DFT results

At the hybrid DFT (HSE06) level, calcium gallate in Pna2_1 shows a theoretical minimum direct band gap of 4.84 eV and a bandgap calculated with spin–orbit coupling (SOC) of 4.83 eV.

At the hybrid DFT (HSE06) level, CsLaS2 in R-3m shows a theoretical E_gap of 3.32 eV.

According to r2SCAN+rVV10, Li2Be5P4 in P-42m has a theoretical E_gap of 1.13 eV.

According to DFT (r2SCAN), IrAl5As4Te2 in P4_2/mmc has a ρ_calc of 5.02 g/cm³, a ΔE vs. competing phases of 224 meV/atom and a cohesion energy of 3.84 eV/atom.